Simulation summary

Crystal & Space group & System & Method & Remark & Quadrupole interaction constant eQV_zz/h for zirconium-91 [MHz] & Asymmetry parameter of the electric-field-gradient (EFG) tensor \\
\hline
monoclinic zirconia & P2$_{1}$/c, no. 14 & $\mathrm{Os_{Zr}}$ defect, charge 0, spin 1, about C1 symmetry, nucleus: Zr with 7 O at 2.05 to 2.26 Å, 3.19 Å from the atom with the most spin & hybrid DFT (HSE06) & not checked against measurements & -21.8 & 0.75 \\